Computed values

In4GaSb5 (#166), at 3 GPa; LDA; DOS near EF (about ±0.2 eV) 0.562 states/eV per atom
HfAg3 (#221), on the lattice of VAg3; r2SCAN; average distance from each atom to its closest neighbor 2.904 angstrom; mean bond length between the Hf site and its 12 nearest neighbours 2.904 angstrom
TaNiCu2 (#59); EAM (force field); min. optical phonon freq. at Γ (imag. as negative) 92.62 cm-1
Ga3AlBN5 (#160); PBEsol (remark: doubtful: the cell is unstable against strain in DFT); elastic tensor component C44 92.69 GPa; Poisson's ratio (Hill) 0.368; Vickers hardness HV from an empirical formula 9.069 GPa
Ga3In4As4Sb3 (#160), +1% biaxial strain in the (0001) plane; r2SCAN; total energy per atom referenced to zero strain 2.216 meV atom⁻¹; average in-plane normal stress (+ tensile, − compressive) 1.222 GPa
CsBi2 (#227); LDA (remark: doubtful: it includes the strain energy of another functional's geometry); formation energy from the elements -0.4 eV per atom
Ba2Ca2As2O (#139); SCAN0; calculated band gap 2.0 eV
Ba3CaAg4Se2Te2F4 (#107), +1.6% biaxial strain in the (001) plane; SCAN+rVV10; average volume per atom 22 Å³/atom
HfSn3S6Se2 (P3m1); TM; median optical excitation energy 4.941 eV
Pb4MgSe3Te2 (#166); r²SCAN+rVV10; average volume per atom 29 Å³/atom
WVS4 (#35), on the lattice of WMoS4; rSCAN; DOS near EF (about ±0.2 eV) 0.436 states/eV per atom
LiSeAsO (#8); PBEsol; formation energy from the elements -1.0 eV per atom